Simulation summary

pyrochlore yttrium zirconate, holes | HSE06 + spin-orbit coupling | thermopower S with 1e+18 carriers/cm³ at 600 K 799 μV K⁻¹ | thermopower S with 1e+19 carriers/cm³ at 600 K 601 μV K⁻¹ | thermopower S with 1e+20 carriers/cm³ at 600 K 403 μV K⁻¹ | thermopower S with 1e+21 carriers/cm³ at 600 K 206 μV K⁻¹